Computed values

crystal & symmetry & system & functional & remark & result \\
\hline
Al & Fm-3m & La migration by the vacancy mechanism, on Al's site, paired with a vacancy of Al & r²SCAN & not checked against measurements & 3D migration barrier 0.82 eV; highest transition-state energy among the impurity hops, referenced to the ground-state impurity–vacancy complex 0.06 eV; E$_{b}$(solute–vacancy), with E$_{b}$ > 0 for attraction 0.72 eV \\
low quartz (silicon dioxide) & - & complex formed by a C dopant on a Si site and a Si-site vacancy, in its lowest form at each charge & r²SCAN & depends on the cell's size; not checked against measurements & V$_{rel}$ (q = 0) -24.8 Å^3; strain derivative of the formation energy in charge state 0 under tensile biaxial strain in the (001) plane -24 meV/%; strain sensitivity of the defect formation energy under [100] uniaxial tensile stress, signed minimum over orientations (q = 0) -91 meV/%; maximum ∂E$_{form}$/∂ε over orientations, uniaxial tension along [100] with lateral relaxation, charge state 0 108 meV/% \\
baddeleyite-type hafnia & - & W interstitial, net spin 0 μB at charge +4 and 1 μB at charge +3 & HISS & the spin is unsure; a lower electronic state was found; an unsure charge correction; the host also self-traps holes; such values missed their lab check & PL FWHM (0 K, hole capture, initial charge +3) 0.52 eV \\
3C-silicon carbide & F$\bar{4}$3m & Zn dopant on a Si site, charge -2 & PBEsol (partly with r2SCAN force constants) + T-matrix & not checked against measurements; the defect's scattering is probably a little low; a charged defect's resonance can depend on the cell's size & lowest-lying phonon scattering resonance frequency, phase-shift derived, sharp or broad 5.2 THz \\
ML GeS (structure type: SnS) & - & at -4% biaxial strain, in a form that is relaxed from a start with the two planes slid opposite ways, and the metals close together between the chalcogens, on the polar form's lattice & LDA & not checked against measurements & ΔE vs. the polar structure 102.98 meV per 4-atom cell \\
beta-silicon nitride & - & Tc dopant on a Si site, net spin 1 μB at charge -2 and 0 μB at charge -3, in a metastable form at charge -3 & HSE06 & one charge is never the lowest (negative U); a lower electronic state was found; such barriers missed their lab check, and real ones can be far lower & ΔE$_{b}$ for electron capture, q = -2 (classical, from potential energy curves along the configuration coordinate) 0.20 eV; Marcus-theory energy barrier to electron capture, initial charge -2 0.18 eV \\
diamond cubic silicon & Fd$\bar{3}$m & complex formed by Pt at a substitutional site and interstitial Si, net spin 1 μB at charge +1 and 0 μB at charge 0 & HISS & it has rearranged away from the named sites; such values missed their lab check & vertical photoluminescence energy for electron capture at charge +1 1.09 eV; vertical photoionization energy for electron emission from charge state 0 1.40 eV; vertical photoionisation energy for hole release from charge state +1 0.33 eV \\
InSb (F-43m) with S on 3.12% of the Sb sites (4.5×10²⁰ cm⁻³) & - & periodic array of neutral dopants, at the undoped r2SCAN+rVV10 lattice, no spin-orbit coupling & r²SCAN & the same calculation in HSE06 missed its lab check; the sampled k-points may miss some valleys & shift of the absorption edge to higher energy in the dopant-free host with the same number of extra electrons in jellium 1.009 eV; conductivity effective mass of the undoped host with an equal electron concentration in jellium 0.180 m_0; unscreened plasma frequency of the undoped host with the same number of electrons in a jellium background 1.86 eV \\
Al substituting for Si at the coincidence interface of Si-terminated CoSi2(111) with N-terminated WC-type TaN(0001) & - & one solute atom per 0.86 nm², matched at 7:12 surface cells, rotated by 10.9°, TaN strained by -2.2% and -2.2% & PBEsol & the same calculation in r2SCAN missed its lab check; an idealized interface, with no sites tried inside the TaN; a lower structure may exist; the clean interface may be only metastable; the conductor would break within itself first; the fracture surfaces are metastable & Rice-Wang change in work of separation per solute atom, solute on the CoSi$_{2}$ fracture surface (negative if embrittling) 0.77 eV \\
hydrogenated amorphous silicon carbonitride (SiCN:H) with 21% H (modelled as Si46N32C26H28) & - & reaction Si-N + H2 → Si-H + H-N of one molecule with one Si-N bond, at one 1.81 Å bond picked as typical, with the attacked Si bonded to 3 N and 1 C, and the leaving N to 3 Si at angles of 113° and 121° to the bond & r2SCAN on r2SCAN+rVV10 geometries & not checked against measurements; the glass is a bond-switching model; other bonds change too; this glass's gap and easiest reactions may be those of defects & energy of the pre-reaction complex relative to the gas-phase molecule and the bare glass 0.67 eV \\
HCOOH(ads) on Rh(111) with an initial EtCp coverage of 1.9 per nm² & - & 1.57 nm² cell & r2SCAN+rVV10//rev-vdW-DF2 & the same calculation in rev-vdW-DF2 missed its lab check on clean surfaces; the slab's lower magnetic state isn't used & energy of adsorption (negative = exothermic) -0.83 eV \\
Ge(111), with one H on each top Ge atom & - & etch step (*Ge)GeF3 + H2O(g) → *GeH + GeF3(OH)(g) (H2O breaking the last Ge-Ge back bond; once the site has reacted with 2 HF), 1.25 nm² cell & r2SCAN+rVV10 & may include the relief of strain in an etched pit & dipole moment change Δμ$_{z}$ per cell (z pointing out of the surface, after minus before the step, any volatile product removed) 0.51 e Å \\
first intermediate in the aqueous cleavage of the Ti-O bond of TiF3-OSi(OH)3 (a cluster model of a silicate of Ti) by HF2⁻ & - & 3 further explicit waters, etchant at 1 mol/L, a path on which the metal first binds the new group; at this point: with the bond whole and a new group other than water on the metal & ωB97M-V/SMD//B3LYP-D4 & - & Wiberg bond index (WBI) for the Ti-O bond to the departing group 1; IAO net charge q(Ti) of the central atom 1.61 e; charge of the departing O atom in the intrinsic atomic orbital basis -0.85 e \\
cubic BAs & F-43m & Bi on B's site, net spin 1 μB at charge +1 and 0 μB at charge 0 & HISS & this method missed its lab check & (+/0) CTL above the VBM 1.37 eV; (+/0) CTL below the CBM 0.78 eV \\
HCHO(ad) → HCO(ad) + H(ad) on EtCp/Ir(111) (EtCp precoverage 1.9 × 10¹⁴ cm⁻²) & - & 1.61 nm² cell & harmonic transition-state theory on rev-vdW-DF2 & this method missed its lab check on clean surfaces' barriers; any barrier to entering the layer is left out; the saddle is mainly another motion than the bond's breaking & log10 of the reactive sticking probability at 300 °C, assuming no blocking by the layer 0.0 \\
F diffusion into the Si/Ti-terminated Ti$_{5}$Si$_{3}$(0001) surface & - & the most weakly bound atom of an adsorbed layer of 10.4 F atoms/nm² (5 per cell), with the others left on the surface, from its most stable site up to 2.15 Å deep to that 2.15 to 4.3 Å deep & BEEF-vdW on rescaled rev-vdW-DF2 geometries & not checked against measurements & effective barrier for the overall process, ZPE not included 1.43 eV \\